Computed values

When an ordered monolayer of the sulfonic acid C6H6O3S (R-SO3H → RSO3* + ½ H2, R = phenyl) on bare Rh(111) (3.22 molecules per nm², 1 per cell) is calculated with rev-vdW-DF2 (remark: this kind of calculation missed its lab check), the monolayer thickness (top atom of the uncoated surface to top atom of the molecules, excluding H) is 7.2 angstrom. When an ordered monolayer of the phosphonic acid C7H9O3P (R-PO(OH)2 → RPO3H* + ½ H2, R = benzyl) on clean Ir(111) single-crystal surface (2-molecule cell, 5.24 molecules/nm²) is calculated with rev-vdW-DF2 (remark: this kind of calculation missed its lab check), the monolayer thickness (top atom of the uncoated surface to top atom of the molecules, excluding H) is 8.4 angstrom. We ran rev-vdW-DF2 on an ordered monolayer of the carboxylic acid C12H22O2 (R-COOH → RCOO* + H*, R = undec-10-enyl, H* on a surface anion) on pristine m-WO₃(001) (2-molecule cell, 3.69 molecules/nm²) (remark: this kind of calculation missed its lab check; protons moved, so the layer isn't quite the equation's product) and found that its monolayer thickness (top atom of the uncoated surface to top atom of the molecules, excluding H) is 10.3 angstrom. We ran rev-vdW-DF2 on an ordered monolayer of the thiol C6H6S (R-SH → RS* + H*, R = phenyl, H* on a surface anion) on bare ZnO(101̄0) in the wurtzite structure (1-molecule cell, 2.98 molecules/nm²) (remark: this kind of calculation missed its lab check) and found that its monolayer thickness (top atom of the uncoated surface to top atom of the molecules, excluding H) is 4.4 angstrom. When an ordered monolayer of the thiol C2H6S (R-SH → RS* + H*, R = ethyl, H* on a surface anion) on adsorbate-free GaN(101̄0) (2-molecule cell, 2.43 molecules/nm²) is calculated with rev-vdW-DF2 (remark: this kind of calculation missed its lab check), the monolayer thickness (top atom of the uncoated surface to top atom of the molecules, excluding H) is 3.3 angstrom. When an ordered monolayer of the carboxylic acid C9H18O2 (R-COOH → RCOO* + ½ H2, R = octyl) on bare CoSi2(111), ending in a Si-Co-Si trilayer (2-molecule cell, 3.28 molecules/nm²) is calculated with rev-vdW-DF2 (remark: this kind of calculation missed its lab check), the monolayer thickness (top atom of the uncoated surface to top atom of the molecules, excluding H) is 8.4 angstrom. We ran rev-vdW-DF2 on an ordered monolayer of the carboxylic acid C12H22O2 (R-COOH → RCOO* + ½ H2, R = undec-10-enyl) on clean Ag(111) single-crystal surface (2-molecule cell, 3.97 molecules/nm²) (remark: this kind of calculation missed its lab check) and found that its monolayer thickness (top atom of the uncoated surface to top atom of the molecules, excluding H) is 12.2 angstrom. We ran rev-vdW-DF2 on an ordered monolayer of the phosphonic acid C11H25O3P (R-PO(OH)2 → RPO3H* + ½ H2, R = undecyl) on adsorbate-free RuAl(110) (1-molecule cell, 3.99 molecules/nm²) (remark: this kind of calculation missed its lab check; r2SCAN+rVV10's magnetism here may be an artefact) and found that its monolayer thickness (top atom of the uncoated surface to top atom of the molecules, excluding H) is 12.7 angstrom. We ran rev-vdW-DF2 on an ordered monolayer of the carboxylic acid C12H25NO2 (R-COOH → RCOO* + H*, R = 11-aminoundecyl, H* on a surface anion) on adsorbate-free AlN(101̄0) (1-molecule cell, 3.24 molecules/nm²) (remark: this kind of calculation missed its lab check) and found that its monolayer thickness (top atom of the uncoated surface to top atom of the molecules, excluding H) is 11.1 angstrom. When an ordered monolayer of the alkyne C20H38 (R-C≡CH → RCC* + ½ H2, R = octadecyl) on clean Ta(110) single-crystal surface (2-molecule cell, 5.21 molecules/nm²) is calculated with rev-vdW-DF2 (remark: this kind of calculation missed its lab check), the monolayer thickness (top atom of the uncoated surface to top atom of the molecules, excluding H) is 23.0 angstrom. When an ordered monolayer of the carboxylic acid C19H38O2 (R-COOH → RCOO* + ½ H2, R = octadecyl) on clean Nb(110) single-crystal surface (2-molecule cell, 3.72 molecules/nm²) is calculated with rev-vdW-DF2 (remark: this kind of calculation missed its lab check; a carboxylate has bent over, and binds through its carbon too), the monolayer thickness (top atom of the uncoated surface to top atom of the molecules, excluding H) is 17.0 angstrom. When an ordered monolayer of the carboxylic acid C5H10O2 (R-COOH → RCOO* + ½ H2, R = butyl) on bare β-Mo2N(001) (3.69 molecules per nm², 2 per cell) is calculated with rev-vdW-DF2 (remark: this kind of calculation missed its lab check; r2SCAN+rVV10's magnetism here may be an artefact), the monolayer thickness (top atom of the uncoated surface to top atom of the molecules, excluding H) is 5.4 angstrom.